First-principles data

DFT-HSE06 gives SnMnSb2O8 [Cmmm, #65] (remark: not the ground state) a mean atomic volume of 11.8 Å3/atom.
DFT-PBEsol gives a 2D slab of ordered NbS1.5Te0.5 (+1.6% uniaxial strain along the shortest lattice vector) a computed E_gap of 0.00 eV.
DFT-PBEsol predicts that ordered Ba0.5Sr0.5Fe2O4 [P-31m, #162] (remark: not the ground state) has an E_f of -1.69 eV/atom.
SevenNet-0 (machine-learned potential) gives Pd4Co3Fe2 [C2/m, #12] (remark: doubtful: it relaxed to a cell whose proportions differ from the given one's by over 8%) a lowest zone-centre optic mode frequency (negative when imaginary) of 71.45 cm-1.